SiAsS (Pnna) by HSE06 -> computed band gap 2.97 eV
K2Ni3F8 (P2_1/c) by r2SCAN+U -> computed band gap 4.81 eV
wurtz-stannite Li2CdGeS4 by HSE06 -> computed band gap 3.50 eV; vs experiment: optical gap = 3.15 eV (powder, direct, diffuse reflectance)
As2TeSe2 (P2_1/c) by HSE06 -> computed band gap 1.64 eV; vs experiment: As2TeSe2 (amorphous): optical gap = 1.0 eV (298 K, photon energy where absorption coefficient is about 8 cm-1, optical transmission)
K4ZnP2 (R-3m) by LAK -> computed band gap 1.40 eV
β-gallium oxyhydroxide by HSE06 -> computed band gap 5.30 eV; vs experiment: GaO(OH) (α, Pnma): optical gap = 5.27 eV (direct allowed transition, sol-gel dip-coated film on quartz, UV-VIS absorption)
Rb3AuGe4 (Pmmn) by DD-r2SCANH with spin-orbit coupling -> computed band gap 1.43 eV
SrMn4O8 (C2/m) by HSE06 -> computed band gap 2.71 eV